We ran DFT (r2SCAN) on a C dopant on an O site (C_O) in monoclinic hafnia in P2₁/c (3-fold Hf-coordinated O site, mean distance 2.08 Å, total magnetic moment 0 μB for q = +2 and 1 μB for q = +1, metastable configuration for q = +2) (remark: one charge is never the lowest (negative U); the spin is unsure; a lower electronic state was found; such energies were too low in their lab check) and found that its classical (Franck-Condon) emission energy for radiative electron capture at charge +2 is 1.50 eV and its vertical excitation energy from the defect level to the CBM, initial charge state +1 is 3.84 eV.